Calculated properties

| Compound | Case | Method | Remark | Result |
|---|---|---|---|---|
| loss of one H atom from adsorbed CHCF to the Ir(111) surface, leaving CCF* and H* | - | RPBE//rev-vdW-DF2 | - | intrinsic activation energy of the surface step, from the adsorbed reactant 1.53 eV; energy of the activated complex relative to the reactant in the gas phase -1.41 eV |
| SiBr2CH3* → SiBrCH3* + Br* on the Si-terminated tetragonal MoSi2(112) surface | - | r2SCAN+rVV10//rev-vdW-DF2 | the same calculation in rev-vdW-DF2 missed its lab check | intrinsic activation energy of the surface step, from the adsorbed reactant 0.58 eV |
| TaN(10-11) surface reaction HCO* → CO* + H* (ε phase, N-terminated slab) | - | r2SCAN+rVV10//rev-vdW-DF2 | the same calculation in rev-vdW-DF2 missed its lab check; the saddle has no imaginary mode on a rigid slab; the barrier may be too low, as DFT didn't follow the whole path | intrinsic activation energy of the surface step, from the adsorbed reactant 1.67 eV |
| *CHCHC → *CHC + *CH on the Si-terminated (110) facet of Mo3Si | - | optB88-vdW//rev-vdW-DF2 | the same calculation in rev-vdW-DF2 missed its lab check | intrinsic activation energy of the surface step, from the adsorbed reactant 1.70 eV |
| *Hf(NH)Cl3 → *HfNCl3 + *H on the Hf/N-terminated HfN(100) facet | - | optB88-vdW//rev-vdW-DF2 | the same calculation in rev-vdW-DF2 missed its lab check; the program warned about an electronic state | intrinsic activation energy of the surface step, from the adsorbed reactant 1.79 eV |
| Co(CO)(NO)(a) → Co(NO)(a) + CO(a), CoSi(100), Co/Si termination | - | optB88-vdW//rev-vdW-DF2 | the same calculation in rev-vdW-DF2 missed its lab check | intrinsic activation energy of the surface step, from the adsorbed reactant 0.40 eV |
| scission of surface-bound CH2CNCH2 into surface-bound CH2N and CH2C on the Al termination of θ-CuAl2(001) | - | r2SCAN+rVV10//rev-vdW-DF2 | the same calculation in rev-vdW-DF2 missed its lab check; the surface itself rearranges; the barrier may be too low, as DFT didn't follow the whole path | intrinsic activation energy of the surface step, from the adsorbed reactant 1.43 eV |
| dissociation of adsorbed SiH2Cl into SiHCl* and H* on Si-terminated CoSi2(111) | - | r2SCAN+rVV10//rev-vdW-DF2 | the same calculation in rev-vdW-DF2 missed its lab check | intrinsic activation energy of the surface step, from the adsorbed reactant 0.07 eV |
| decomposition of adsorbed CHCHO to adsorbed HCO and adsorbed CH on the Mo(111) surface | - | rev-vdW-DF2 | this method missed its lab check | intrinsic activation energy of the surface step, from the adsorbed reactant 0.71 eV |
| reaction O2* → 2 O* on Ru/Si-terminated CsCl-type RuSi(110) precovered with 13.4 O per nm² | slab area 0.97 × 10⁻¹⁴ cm² per cell | rev-vdW-DF2 | this method missed its lab check on clean surfaces' barriers; the surface itself rearranges; the layer rearranges into a higher form than its reference, and a lower one may exist; an adsorbed state may be short-lived; it may split as it lands; the layer has a lower arrangement that the search missed; may include a further rebuilding of the surface; the path may rise further; only an estimate, as no saddle converged | intrinsic activation energy of the surface step, from the adsorbed reactant 0.15 eV |
| the reaction RuH(PF3)3* → Ru(PF3)3* + H* on Ru(0001) | - | r2SCAN+rVV10//rev-vdW-DF2 | the same calculation in rev-vdW-DF2 missed its lab check | intrinsic activation energy of the surface step, from the adsorbed reactant 0.12 eV |
| loss of one Cl atom from adsorbed Al(CH3)Cl2 to the Cu(111) surface, leaving Al(CH3)Cl* and Cl* | - | optB88-vdW//rev-vdW-DF2 | the same calculation in rev-vdW-DF2 missed its lab check | intrinsic activation energy of the surface step, from the adsorbed reactant 0.30 eV; energy of the activated complex relative to the reactant in the gas phase -0.94 eV |
| reaction AlH(N(CH3)3)* → AlH* + N(CH3)3* on Al-terminated γ-TiAl(110) | - | RPBE//rev-vdW-DF2 | - | intrinsic activation energy of the surface step, from the adsorbed reactant 0.27 eV |
| SiClN(C(CH3)(NCH(CH3)2))(CH(CH3)2)* decomposition to SiCl* and iPr-amd* on NiSi(111) with Ni/Si termination | iPr-amd: N,N'-diisopropylacetamidinate | r2SCAN+rVV10//rev-vdW-DF2 | the same calculation in rev-vdW-DF2 missed its lab check; the surface itself rearranges | intrinsic activation energy of the surface step, from the adsorbed reactant 0.92 eV |
| reaction Rh(EtCp)* → Rh(cyclo[C(CHCH3)CHCHCHCH])* + H* on Rh(111) | - | optB88-vdW//rev-vdW-DF2 | the same calculation in rev-vdW-DF2 missed its lab check | intrinsic activation energy of the surface step, from the adsorbed reactant 0.92 eV |
| ring-to-chain isomerization of adsorbed C6 on Si-terminated TaSi2(10-12) | chain-C6: a chain of bare carbon atoms, ring-C6: a ring of bare carbon atoms | optB88-vdW//rev-vdW-DF2 | the same calculation in rev-vdW-DF2 missed its lab check; the surface itself rearranges | intrinsic activation energy of the surface step, from the adsorbed reactant 0.65 eV |
| reaction CH2CH(a) → C2H2(a) + H(a) on δ-Ni2Si(100), Ni termination, b < a < c axis convention | - | rev-vdW-DF2 | this method missed its lab check | intrinsic activation energy of the surface step, from the adsorbed reactant 1.03 eV |
| the reaction CH3CH2CH* → CH3CH2C* + H* on Si-terminated ZrSi2(021) (axes c < a < b) | - | optB88-vdW//rev-vdW-DF2 | the same calculation in rev-vdW-DF2 missed its lab check | intrinsic activation energy of the surface step, from the adsorbed reactant 0.78 eV |
| CH3CH2CH2CH3* → CH3CH2CH2CH2* + H* on the Si-terminated tetragonal WSi2(112) surface | - | r2SCAN+rVV10//rev-vdW-DF2 | the same calculation in rev-vdW-DF2 missed its lab check | intrinsic activation energy of the surface step, from the adsorbed reactant 1.30 eV; energy of the activated complex relative to the reactant in the gas phase 0.89 eV |
| *CH3C(CH3)NCCHN → *CH3C(CH2)NCCHN + *H on the Al/Co-terminated CoAl(110) facet | - | RPBE//rev-vdW-DF2 | - | intrinsic activation energy of the surface step, from the adsorbed reactant 1.17 eV |
| H loss from adsorbed CH3CH2CH to give CH3CH2C* and H* on β-Mo2N(001) with Mo/N termination | - | rev-vdW-DF2 | this method missed its lab check | intrinsic activation energy of the surface step, from the adsorbed reactant 0.03 eV |
| CCCC(a) → CCC(a) + C(a), IrAl(110), Al/Ir termination | - | RPBE//rev-vdW-DF2 | - | intrinsic activation energy of the surface step, from the adsorbed reactant 2.39 eV |
| *SiBrN(CH3)2 → *N(CH3)2 + *SiBr on the Si-terminated (10-12) facet of NbSi2 | - | RPBE//rev-vdW-DF2 | - | intrinsic activation energy of the surface step, from the adsorbed reactant 0.33 eV |
| the reaction WOCl3* → WCl3* + O* on W(110) | - | optB88-vdW//rev-vdW-DF2 | the same calculation in rev-vdW-DF2 missed its lab check; the saddle has no imaginary mode on a rigid slab; further bonds break past the saddle | intrinsic activation energy of the surface step, from the adsorbed reactant 0.64 eV |
| the reaction TiBr4* → TiBr3* + Br* on Si-terminated C54-TiSi2(111) precovered with 10.3 Cl per nm² | 1.36 nm² cell | RPBE//rev-vdW-DF2 | the surface itself rearranges; the layer rearranges into a lower form than its reference; it may split as it lands; the layer has a lower arrangement that the search missed; the saddle has no imaginary mode on a rigid slab; counts from the reactant's rearranged layer; the top may be too high, as its layer is in a higher form than the reactant's; may include a further rebuilding of the surface; the reactant is unbound in this method, so this means little | intrinsic activation energy of the surface step, from the adsorbed reactant 1.85 eV |